DFT results

When ordered Rb0.25K0.75O2 in I4/mmm is calculated with r2SCAN shifted to the HSE06 gap, the refractive index at long wavelengths is 1.51, the electronic permittivity is 2.27, the refractive index at 589 nm is 1.59, the birefringence at long wavelengths is 0.121, the birefringence at 589 nm is 0.026 and the onset of direct absorption at 1 per μm is 2.47 eV.
We ran r2SCAN shifted to the HSE06 gap with spin–orbit coupling on Cl8H2IRb in P-1 and found that its refractive index at long wavelengths is 2.02, its electronic permittivity is 4.07, its refractive index at 589 nm is 2.20, its birefringence at long wavelengths is 0.054, its birefringence at 589 nm is 0.067 and its Abbe number is 5.0.
We ran r2SCAN+U shifted to the HSE06 gap on Zr15VO32 in P1 and found that its refractive index at long wavelengths is 2.09, its electronic permittivity is 4.37, its refractive index at 589 nm is 2.13, its birefringence at long wavelengths is 0.066, its birefringence at 589 nm is 0.072 and its Abbe number is 40.
When Cl2GeY2 in R-3m is calculated with r2SCAN+rVV10 shifted to the HSE06 gap, the refractive index at long wavelengths is 3.32, the electronic permittivity is 11.0, the refractive index at 589 nm is 2.23, the birefringence at long wavelengths is 0.992, the birefringence at 589 nm is 1.168 and the onset of direct absorption at 1 per μm is 1.03 eV.
We ran r2SCAN shifted to the HSE06 gap on Li3CuTe2 in Ibam and found that its refractive index at long wavelengths is 2.55, its electronic permittivity is 6.48, its refractive index at 589 nm is 2.77, its birefringence at long wavelengths is 0.048, its birefringence at 589 nm is 0.067 and its Abbe number is 8.4.
We ran r2SCAN+rVV10 shifted to the HSE06 gap on Mo2P7Sr5 in P-1 and found that its refractive index at long wavelengths is 3.36, its electronic permittivity is 11.3, its refractive index at 589 nm is 3.39, its birefringence at long wavelengths is 0.264, its birefringence at 589 nm is 0.443 and its onset of direct absorption at 1 per μm is 1.09 eV.
We ran r2SCAN+rVV10 shifted to the HSE06 gap on Cl7K3Re in Cm and found that its refractive index at long wavelengths is 1.76, its electronic permittivity is 3.08, its refractive index at 589 nm is 1.80, its birefringence at long wavelengths is 0.020, its birefringence at 589 nm is 0.029 and its Abbe number is 19.
We ran r2SCAN shifted to the HSE06 gap with spin–orbit coupling on Cd7ZnTe8 in F-43m and found that its refractive index at long wavelengths is 2.70, its electronic permittivity is 7.28, its refractive index at 589 nm is 3.02, its onset of direct absorption at 1 per μm is 1.42 eV, its calculated onset above band gap is 0.08 eV and its onset of direct absorption at 10 per μm is 2.79 eV.
We ran r2SCAN+rVV10 shifted to the HSE06 gap on Cs3NpSe8Y3 in R-3m and found that its refractive index at long wavelengths is 2.23, its electronic permittivity is 4.95, its refractive index at 589 nm is 2.37, its birefringence at long wavelengths is 0.127, its birefringence at 589 nm is 0.194 and its onset of direct absorption at 1 per μm is 2.54 eV.
We ran r2SCAN+rVV10 shifted to the HSE06 gap on Br11Nb4Rb in Pmma and found that its refractive index at long wavelengths is 2.61, its electronic permittivity is 6.80, its refractive index at 589 nm is 2.46, its birefringence at long wavelengths is 0.513, its birefringence at 589 nm is 0.538 and its onset of direct absorption at 1 per μm is 1.29 eV.
We ran r2SCAN+U+rVV10 shifted to the HSE06 gap on MnSn2F6 in P-3m1 and found that its refractive index at long wavelengths is 1.79, its electronic permittivity is 3.21, its refractive index at 589 nm is 1.84, its birefringence at long wavelengths is 0.109, its birefringence at 589 nm is 0.130 and its Abbe number is 24.
We ran r2SCAN+rVV10 shifted to the HSE06 gap on RbHgSbCl6 in P312 and found that its refractive index at long wavelengths is 1.89, its electronic permittivity is 3.57, its refractive index at 589 nm is 1.95, its birefringence at long wavelengths is 0.026, its birefringence at 589 nm is 0.032 and its Abbe number is 18.
We ran r2SCAN shifted to the HSE06 gap on Zr2Ru3Sb2 in R3m and found that its refractive index at long wavelengths is 4.60, its electronic permittivity is 21.1, its refractive index at 589 nm is 5.51, its birefringence at long wavelengths is 0.047, its birefringence at 589 nm is 0.016 and its onset of direct absorption at 1 per μm is 1.35 eV.
We ran r2SCAN+U+rVV10 shifted to the HSE06 gap on BaCl6Mn in C2/c and found that its refractive index at long wavelengths is 2.11, its electronic permittivity is 4.45, its refractive index at 589 nm is 2.57, its birefringence at long wavelengths is 0.059, its birefringence at 589 nm is 0.402 and its onset of direct absorption at 1 per μm is 1.98 eV.
We ran r2SCAN+rVV10 shifted to the HSE06 gap on C6H9NO3 in Pca2_1 and found that its refractive index at long wavelengths is 1.59, its electronic permittivity is 2.53, its refractive index at 589 nm is 1.61, its birefringence at long wavelengths is 0.035, its birefringence at 589 nm is 0.039 and its Abbe number is 59.
We ran r2SCAN+U shifted to the HSE06 gap on BaCaCoF6 in P-31c and found that its refractive index at long wavelengths is 1.45, its electronic permittivity is 2.11, its refractive index at 589 nm is 1.46, its birefringence at long wavelengths is 0.010, its birefringence at 589 nm is 0.010 and its Abbe number is 84.
We ran r2SCAN+rVV10 shifted to the HSE06 gap on LiRb2S4V in Fddd and found that its refractive index at long wavelengths is 2.12, its electronic permittivity is 4.49, its refractive index at 589 nm is 2.30, its birefringence at long wavelengths is 0.071, its birefringence at 589 nm is 0.137 and its onset of direct absorption at 1 per μm is 2.74 eV.
When BaMgVF7 in P21/c is calculated with r2SCAN+U shifted to the HSE06 gap, the refractive index at long wavelengths is 1.51, the electronic permittivity is 2.29, the refractive index at 589 nm is 1.52, the birefringence at long wavelengths is 0.031, the birefringence at 589 nm is 0.033 and the Abbe number is 83.
When Mg2MnS8Sc3 in C2/m is calculated with r2SCAN shifted to the HSE06 gap, the refractive index at long wavelengths is 2.74, the electronic permittivity is 7.52, the refractive index at 589 nm is 2.28, the birefringence at long wavelengths is 0.272, the birefringence at 589 nm is 0.380 and the onset of direct absorption at 1 per μm is 1.05 eV.
When CdCl5KRb2 in Immm is calculated with r2SCAN+rVV10 shifted to the HSE06 gap, the refractive index at long wavelengths is 1.62, the electronic permittivity is 2.63, the refractive index at 589 nm is 1.64, the birefringence at long wavelengths is 0.015, the birefringence at 589 nm is 0.016 and the Abbe number is 41.
We ran r2SCAN shifted to the HSE06 gap on GaGdO12Rb2Si4 in C2/c and found that its refractive index at long wavelengths is 1.58, its electronic permittivity is 2.51, its refractive index at 589 nm is 1.60, its birefringence at long wavelengths is 0.010, its birefringence at 589 nm is 0.010 and its Abbe number is 67.
When RbAuBr2 in R-3m is calculated with r2SCAN+rVV10 shifted to the HSE06 gap, the refractive index at long wavelengths is 1.61, the electronic permittivity is 2.59, the refractive index at 589 nm is 1.64, the birefringence at long wavelengths is 0.209, the birefringence at 589 nm is 0.228 and the Abbe number is 31.
When BCsPuS4 in P-1 is calculated with r2SCAN shifted to the HSE06 gap, the refractive index at long wavelengths is 2.55, the electronic permittivity is 6.48, the refractive index at 589 nm is 2.36, the birefringence at long wavelengths is 0.386, the birefringence at 589 nm is 0.499 and the onset of direct absorption at 1 per μm is 1.36 eV.
We ran r2SCAN shifted to the HSE06 gap on BaCa(CO3)2 in P21/m and found that its refractive index at long wavelengths is 1.65, its electronic permittivity is 2.73, its refractive index at 589 nm is 1.67, its birefringence at long wavelengths is 0.147, its birefringence at 589 nm is 0.154 and its Abbe number is 66. Experiment gives it a refractive index of 1.684 (barytocalcite, at 589 nm, middle principal value).